{"formula": "orthorhombic HfAl5", "sg": "Cmmm, no. 65", "xc": "PET-OMat-S (machine-learned potential)", "enthalpy of formation [eV per atom]": -0.2}
{"formula": "monoclinic TiTaAl2", "sg": "P2/m, no. 10", "xc": "PBEsol+DMFT", "long-time d-shell moment in the paramagnet (maximum over sites) [μB]": 0.263, "largest unscreened (instantaneous) d-shell local moment [μB]": 1.631, "quasiparticle mass enhancement": 1.154}
{"formula": "tetragonal Nb2Ni3RhAl6", "sg": "I4mm, no. 107", "xc": "GGA-PBEsol", "frequency of the lowest Γ-point optical mode (negative values denote imaginary frequencies) [1/cm]": 124.6}
{"formula": "rhombohedral SrLaPS", "sg": "R3m, no. 160", "xc": "HISS+SOC", "theoretical minimum vertical band gap [eV]": 2.034}
{"formula": "LiNbO3-type ZnGeO3", "sg": "R3c, no. 161", "case": "sheared by +1.8% between the [1-100] and [11-20] axes", "xc": "HSE", "theoretical minimum vertical band gap [eV]": 3.659}
{"formula": "rhombohedral CsCu4P3", "sg": "R-3m, no. 166", "xc": "SCAN+rVV10", "DOS within ~0.2 eV of EF [states/eV per atom]": 0.439}
{"formula": "tetragonal ZrAu4", "sg": "I4/m, no. 87", "case": "keeping the TiAu4 lattice", "xc": "GGA-PBEsol", "DOS within ~0.2 eV of EF [states/eV per atom]": 0.379}
{"formula": "La2AlSi2", "sg": "Immm", "xc": "HISS", "DOS within ~0.2 eV of EF [states/eV per atom]": 0.467, "shear modulus (VRH average) [GPa]": 56.87, "modulus of elasticity (Hill average) [GPa]": 137.3, "Poisson's ratio (Voigt–Reuss–Hill average)": 0.207, "longitudinal wave speed cL in a polycrystal [km/s]": 5.476, "S-wave velocity of the polycrystalline material [km/s]": 3.329}
{"formula": "rutile SnO2", "sg": "P42/mnm, no. 136", "case": "+3.6% strain along [001], no Poisson relaxation", "xc": "LDA", "energy relative to the unstrained structure [meV per atom]": 18.25, "uniaxial stress (tension positive) [GPa]": 13.69}
{"formula": "orthorhombic NaYLuF7", "sg": "Amm2, no. 38", "xc": "r²SCAN", "frequency of the lowest Γ-point optical mode (negative values denote imaginary frequencies) [1/cm]": -101.0, "ε∞ (isotropic average)": 2.020, "n∞ (orientational average)": 1.421}
{"formula": "orthorhombic Sn3Si2C3", "sg": "Fmm2, no. 42", "xc": "vdW-DF2", "DOS within ~0.2 eV of EF [states/eV per atom]": 0.559}
{"formula": "tetragonal SrWS4", "sg": "I41/a, no. 88", "xc": "r²SCAN", "V/N [A^3/atom]": 26}